Calculated properties

Br atom elimination from IrClBr2 upon gas-phase electron capture to leave the IrClBr⁻ anion by CCSD(T)//ωB97X-D3(BJ) (remark: not checked against measurements) -> thermochemical threshold energy at 0 K -1.13 eV
HfBeSi (hafnium beryllium silicide) in P63/mmc, r²SCAN geometry by PBEsol + Boltzmann transport with a constant mean free path (remark: the same calculation in r2SCAN missed its lab check) -> apparent carrier density from the size of the mean Hall coefficient at 295 K 0.900 ×10²² cm⁻³, Hall mobility at 295 K per nm of mean free path 1.74 cm²/(V s)
gaseous SnBr4, name: tin tetrabromide by ωB97M-V//ωB97X-D3(BJ) (remark: not checked against measurements) -> vertical ionization energy 11.00 eV, adiabatic ionization energy 10.27 eV, vertical electron affinity 1.56 eV, adiabatic electron affinity 2.56 eV, anion vertical detachment energy 3.50 eV
Ta_6 cluster on the clean distorted cubic TaN(100) surface by DFT-PBEsol (remark: a soft, vacancy-free slab, unlike the real crystal; the same calculation in r2SCAN+rVV10 missed its lab check; reactions weren't searched for, so a lower one may exist) -> energy of a form that breaks surface bonds, relative to the lowest intact form -0.34 eV
SiH2⁻ formation through loss of neutral NSi2H6 in DEA to gaseous SiH2(NSi2H6) by ωB97M-V//ωB97X-D3(BJ) (remark: not checked against measurements) -> thermochemical threshold energy at 0 K 2.62 eV
Ce-doped antipolar orthorhombic ZrO2 (Pbca, 12.5% cation substitution, dopants filling neighboring cation planes one after another, planes normal to the polar-phase b axis), Zr28Ce4O64 periodic cell, no epitaxial constraint, relaxed lattice by DFT (LDA) -> shortest edge of the pseudocubic cell 5.049 Å, middle edge of the pseudocubic cell 5.085 Å, longest edge of the pseudocubic cell 5.236 Å
Ir(111), with a quarter layer of O in fcc hollows (2×2), Zr atom (bonded to 4 N, and to O and Ir of the surface) of intact adsorbed Zr(NMe2)4, coverage 0.98 per nm² by PBEsol ΔSCF on r2SCAN+rVV10 geometries (remark: not checked against measurements; less sure for a transition metal in a compound) -> core-level Zr 3d5/2 binding-energy shift (relative to Zr bonded to 4 N in gaseous Zr(NMe2)4, after adding the adsorbate-free surface's work function) 0.70 eV
solid Ru(C10H14)(acac)2 (C10H14 has SMILES CC1=CCC2C=CCC1C2), molecular crystal, space group P21/c, 4 formula units per primitive cell by r2SCAN+rVV10//rev-vdW-DF2 (remark: the same calculation in rev-vdW-DF2 missed its lab check on differences between like compounds) -> static sublimation energy (no vibrations) 138.8 kJ/mol, sublimation enthalpy at 298 K (estimated as the static energy minus 2RT) 133.9 kJ/mol
clean W(110), surface W atom (bonded to H and 10 W, and to Si of the adsorbate; 0.1 Å above the adsorbate-free surface's top heavy atom) beside reacted SiH(NMe2)3 (split into C6H18N3Si (on W) and H (on W)), 0.88 nm⁻² coverage by RPBE ΔSCF on r2SCAN+rVV10 geometries (remark: its lab check passed, but had no case like this; other products may be lower) -> core-level W 4f7/2 binding energy (from the Fermi level, calibrated to one measured line) 31.10 eV, core-level W 4f7/2 binding-energy shift (relative to the substrate's own line) -0.30 eV
reaction TeH(SH)(g) + e⁻ → TeH⁺(g) + SH⁻(g) + e⁻ by ωB97M-V//ωB97X-D3(BJ) (remark: not checked against measurements) -> thermochemical threshold energy at 0 K 8.89 eV
wurtzite GaN(0001) capacitor with shorted RuAl(110) electrodes, 8 cation planes thick, CsCl-type RuAl strained to fit the film, abrupt single-domain model, at the interface that the polarization points away from by r2SCAN+rVV10 (remark: not checked against measurements; the electrode is strained by up to 7.6%) -> areal density of contacts from the film's N to the electrode's Ru 9.1 per nm², shortest length of contacts from the film's N to the electrode's Ru 2.12 Å, mean length of contacts from the film's N to the electrode's Ru 2.16 Å, areal density of contacts from the film's Ga to the electrode's Ru 9.1 per nm², shortest length of contacts from the film's Ga to the electrode's Ru 2.77 Å, mean length of contacts from the film's Ga to the electrode's Ru 2.93 Å
amorphous carbon-doped silicon oxide (SiCOH) with a methyl/Si molar ratio of two thirds (represented by Si27C18O45H54), one Xe atom, most stable site in a single supercell, center 2.69 Å from the nearest unperturbed host atom, shortest guest–host distance d(Xe–H) = 2.98 Å by rev-vdW-DF2 on r2SCAN+rVV10 geometries (remark: not checked against measurements; the glass is a bond-switching model) -> solution energy (from the free gas, negative if bound) -0.17 eV
oxygen interstitial (O_i) in amorphous In-Zn oxide with In:Zn = 5:1, charge 0, as a peroxide ion, with O bonded to Zn at 1.98 Å, Zn at 2.05 Å, In at 2.22 Å, and O bonded to Zn at 2.01 Å, In at 2.42 Å, In at 2.44 Å by DFT (r2SCAN) (remark: a learned potential made the glass) -> O-O bond length 1.472 Å, highest harmonic wavenumber of the defect's atoms, with the host held 877 cm-1, mean Bader charge of that O -0.71 e
gaseous Hf(OMe)⁺, singlet, cation of: methoxohafnium by PBE0-D3(BJ)//ωB97X-D3(BJ) -> electronic energy of the triplet relative to the singlet 0.32 eV
HfCl4-adsorbed hydroxylated α-Al2O3 (0001) surface, 15.3 bridging OH groups/nm², adsorbed as the whole molecule, 0.73 per square nanometre by r2SCAN+rVV10 -> deformation energy of the surface 1.79 eV, deformation energy of the adsorbate 3.52 eV, interaction energy of the deformed adsorbate and surface -7.97 eV, nonlocal dispersion term of the adsorption energy -0.61 eV, zero-point energy change on adsorption 0.02 eV, highest harmonic wavenumber of the adsorbate 308 cm-1
the product complex of the gas-phase ligand exchange Ir(acac)(cod) + Si2H6 → IrH(cod) + CH3C(O)CHC(CH3)OSiH2SiH3, singlet; acac: acetylacetonate, cod: 1,5-cyclooctadiene by ωB97X-D3(BJ) -> Ir-O distance (bond that the reaction breaks) 2.09 Å, Ir-O Mayer bond order (bond that the reaction breaks) 0.38, Si-H distance (bond that the reaction breaks) 2.59 Å, Si-H Mayer bond order (bond that the reaction breaks) 0.07, Ir-H distance (bond that the reaction forms) 1.64 Å, Ir-H Mayer bond order (bond that the reaction forms) 0.74